Formula; Space group; Case; Theory; Remark; Result; lab value
orthorhombic C3Si7; Imm2; -; PBE; -; E_form 0.10 eV/atom; -
orthorhombic Ge2As2O; Cmc2_1; -; HSE06; -; theoretical E_gap 1.12 eV; -
orthorhombic ordered Hf0.25Zr0.75O2; Amm2; neutral missing O atom (VO) (site 4 of 6), 24-atom cell; HSE06@PBE; -; "theoretical widest gap in the density of states around E_F 3.740 eV; theoretical HOMO-LUMO energy gap ΔE_HL 2.013 eV"; -
rhombohedral GaInO3(0001); R-3; 4.7 Å film; LDA; -; theoretical minimum direct energy gap 1.397 eV; bulk GaInO3 (β-Ga2O3 type, C2/m): band gap = 3.3 eV (approximate)
fluorite-type nickel disilicide(111); -; 9.4 Å film; LDA; doubtful: it includes the strain energy of another functional's geometry; specific surface energy 1.29 J m-2; -
tetragonal BiVO4 (bismuth orthovanadate); P4/nbm; (100) surface plane, 11.2 Å film; r2SCAN+rVV10; -; specific surface energy 0.43 J m-2; -
tetragonal HgAg2SiTe4(100); I-42m; 6.2 Å film; MACE-MPA-0 (machine-learned potential); -; specific surface energy 0.31 J m-2; -
monoclinic TaAsO5; C2/c; -; PBEsol; -; V/N 13.8 Å^3/atom; -